First-principles data

- thallium(III) arsenate in I4<sub>1</sub>/amd: r2SCAN+rVV10 density 7.31 g/cm³, cohesive energy 3.90 eV/atom
- HfVO<sub>5</sub> in P2/c: r2SCAN+U density 5.20 g/cm³, energy above competing phases 213 meV/atom
- BiCuO2 in C2/c: DFT (r2SCAN) density 7.01 g/cm³, energy above competing phases 113 meV/atom, cohesive energy 3.87 eV/atom
- Ba<sub>6</sub>Zn<sub>6</sub>Ge<sub>6</sub>O<sub>23</sub>(O<sub>2</sub>) in P1: DFT (r2SCAN) density 5.08 g/cm³, energy above competing phases 37 meV/atom, cohesive energy 4.87 eV/atom
- RaO2 in I4/mmm: r2SCAN+rVV10 density 8.04 g/cm³, energy above competing phases -224 meV/atom, cohesive energy 4.50 eV/atom
- HT-TiPtGe: DFT (r2SCAN) density 11.22 g/cm³, energy above competing phases 131 meV/atom, cohesive energy 5.59 eV/atom, states at Fermi level 0.12 per eV per atom
- M'-type thulium tantalate: DFT (r2SCAN) density 9.67 g/cm³, energy above competing phases -68 meV/atom
- Rb<sub>2</sub>HfTe<sub>3</sub> in C2/c: r2SCAN+rVV10 density 4.98 g/cm³, energy above competing phases 11 meV/atom, cohesive energy 3.81 eV/atom
- BeCd7Si8As12P4 in P1: B3LYP density 4.49 g/cm³, energy above competing phases 39 meV/atom
- CsNb<sub>30</sub>C<sub>15</sub>O<sub>6</sub> in C2/m: DFT (r2SCAN) density 7.01 g/cm³, energy above competing phases 53 meV/atom, cohesive energy 7.20 eV/atom, states at Fermi level 0.38 per eV per atom
- Rb<sub>4</sub>Y<sub>3</sub>BiO<sub>8</sub> in P6<sub>3</sub>/mmc: r2SCAN+rVV10 density 5.72 g/cm³, energy above competing phases 22 meV/atom, cohesive energy 5.23 eV/atom
- Sr<sub>3</sub>Ga<sub>3</sub>Ge<sub>2</sub>TaO<sub>14</sub> in P321: DFT (r2SCAN) density 5.42 g/cm³, energy above competing phases -19 meV/atom, cohesive energy 5.58 eV/atom